According to DFT-LDA, C20H20S2 [P-1] (at p = 0.5 GPa) (remark: doubtful) has a hole mass (harmonic mean over directions) of 3.330 m_e.

According to r²SCAN+D3(BJ)-ATM, C2H3N [P21/c] (at p = 3 GPa) has a hole mass (harmonic mean over directions) of 3.097 m_e.

At the r2SCAN meta-GGA level, MgAl2O4 spinel (biaxially strained by -1% in the (110) plane) shows a hole mass (harmonic mean over directions) of 2.071 m_e, an energy relative to the unstrained cell of 2.684 meV/atom and a mean in-plane stress, positive in tension of -4.324 GPa.

According to DFT (PBEsol), ZrTi2Pt3Si3 [P3m1] (biaxially strained by -2% in the (0001) plane) has a hole mass (harmonic mean over directions) of 0.674 m_e, an energy relative to the unstrained cell of 14.16 meV/atom and a mean in-plane stress, positive in tension of -6.554 GPa.

At the r2SCAN meta-GGA level, ordered SrCd0.5Zn0.5OS [P3m1] shows a hole mass (harmonic mean over directions) of 0.623 m_e, a shear modulus (Hill average) of 29.69 GPa, a Young's modulus (Hill average) of 77.59 GPa, an elastic constant C11 of 111.6 GPa and an elastic constant C12 of 51.32 GPa.

At the DFT (PBEsol) level, Rb2AuBi [Cmcm] (remark: doubtful) shows a hole mass (harmonic mean over directions) of 1.179 m_e.

At the DFT (PBEsol) level, CsMnBr3 [P63/mmc] (biaxially strained by +1% in the (0001) plane) (remark: not the ground state; doubtful) shows a hole mass (harmonic mean over directions) of 1.137 m_e.

According to rVV10, C18H10F3NO6S4 [P-1] (at p = 3 GPa) (remark: doubtful) has a hole mass (harmonic mean over directions) of 2.411 m_e.

According to r2SCAN meta-GGA, wurtzite ZnTe [P63mc] (uniaxially strained by -2% along [11-20]) has a hole mass (harmonic mean over directions) of 0.285 m_e, an energy relative to the unstrained cell of 2.572 meV/atom and a uniaxial stress, positive in tension of -1.412 GPa. Experimentally, unstrained ZnTe (phase not stated) has a hole mass of 0.6 m_e (weighted average).

According to TM, YInOSe2 [P4/nmm] (remark: doubtful) has a hole mass (harmonic mean over directions) of 0.537 m_e.

According to HLE16, Mn2HgS2Te [Imm2] (remark: not the ground state; doubtful) has a hole mass (harmonic mean over directions) of 0.446 m_e.

According to r2SCAN meta-GGA, anatase TiO2 [I41/amd] (+2.25% shear strain between [001] and [110]) (remark: doubtful) has a hole mass (harmonic mean over directions) of 1.477 m_e. As measured, unstrained TiO2 (anatase, I41/amd) has a hole mass of 0.8 m_e (298 K).

According to DFT-LDA, Mg2Pb3S4Se [Imm2] has a hole mass (harmonic mean over directions) of 1.552 m_e.

According to MS2, ZrMnIrGe [F-43m] has a hole mass (harmonic mean over directions) of 0.345 m_e.

According to r²SCAN+rVV10, RhSi4O10 [P4/ncc] has a hole mass (harmonic mean over directions) of 2.840 m_e and a largest spin moment on one atom of 1.558 μB.

According to r2SCAN meta-GGA, a sheet of InSe has a hole mass (harmonic mean over directions) of 3.946 m_e.

According to mTASK, Al7PAs2Sb4 [R3m] (at p = 4 GPa) has a hole mass (harmonic mean over directions) of 0.330 m_e.

According to r²SCAN+D3(BJ), SeOH2 [Pca21] (at p = 6 GPa) (remark: doubtful) has a hole mass (harmonic mean over directions) of 1.279 m_e.

According to revTPSS, InScZnO4 [R3m] (biaxially strained by -1% in the (0001) plane) has a hole mass (harmonic mean over directions) of 1.756 m_e.

According to r2SCAN meta-GGA, Ag2HfSe3 [C2/m] (at 1 GPa) has a hole mass (harmonic mean over directions) of 0.791 m_e.

According to EV93, ordered In0.6Al0.4P0.4As0.6 [Imm2] has a hole mass (harmonic mean over directions) of 0.232 m_e.

According to TASK, SnPbMg2Se2Te2 [P3m1] (biaxially strained by -2% in the (0001) plane) has a hole mass (harmonic mean over directions) of 0.602 m_e and a median energy of the optical transitions of 5.010 eV.

According to HSE06 hybrid DFT, FrAgSnCl2F4 [C2] (remark: doubtful) has a hole mass (harmonic mean over directions) of 5.689 m_e.

According to r²SCAN+D3(BJ), HfS3 [P21/m] (+1.5% uniaxial strain along [100]) (remark: doubtful) has a hole mass (harmonic mean over directions) of 0.847 m_e.

At the r²SCAN+rVV10 level, In2ZrCl6 [R-3] shows a hole mass (harmonic mean over directions) of 0.878 m_e.

At the r²SCAN+D3(BJ) level, Ba2In2O5 [Ima2] (uniaxially strained by -1% along [010]) (remark: doubtful) shows a hole mass (harmonic mean over directions) of 0.704 m_e.

According to r²SCAN+rVV10, YInGaN3 [Imm2] (remark: doubtful) has a hole mass (harmonic mean over directions) of 0.704 m_e.

At the rVV10 level, SnH7N3O3 [P21/c] shows a hole mass (harmonic mean over directions) of 2.803 m_e, a shear modulus (Hill average) of 4.97 GPa, a Young's modulus (Hill average) of 13.35 GPa and a Poisson's ratio (Hill average) of 0.342.

According to EV93, C2H2Cl4 [P21/c] (remark: doubtful) has a hole mass (harmonic mean over directions) of 4.689 m_e.

According to SCAN, FrLiHgTe2 [I-4m2] has a hole mass (harmonic mean over directions) of 0.289 m_e.

At the r2SCAN meta-GGA level, Pb2FeAsO6 [Fm-3m] (remark: not the ground state) shows a hole mass (harmonic mean over directions) of 0.499 m_e and a largest spin moment on one atom of 4.081 μB.

According to r²SCAN+D3(BJ), GeS2 [P21/c] (remark: doubtful) has a hole mass (harmonic mean over directions) of 0.808 m_e.